First-principles data

HSE run on an O vacancy with added H near the interface of Al2O3 on As-terminated In0.5Ga0.5As(001), 1.0 Å into the amorphous Al2O3 from interface 1, the upper As-terminated (001) face of In0.5Ga0.5As against Al2O3 (remark: one site in one model; a metastable level; this method missed its lab check) finished: (0/-1) charge transition level above the VBM of In₀.₅Ga₀.₅As = 0.03 eV